Computed values

PBEsol gives BaMgPd<sub>2</sub>Ag<sub>2</sub> in P-3m1 a DOS within ~0.2 eV of E<sub>F</sub> of 0.414 states/eV per atom, an elastic stiffness c11 of 90.97 GPa, an elastic stiffness c12 of 83.89 GPa, an elastic stiffness c13 of 26.39 GPa, an elastic stiffness c33 of 84.37 GPa and an elastic stiffness c44 of 7.29 GPa.
OFR2 gives BaMgAu<sub>2</sub>Sn in I-4m2 an average volume per atom of 24.8 Å^3/atom.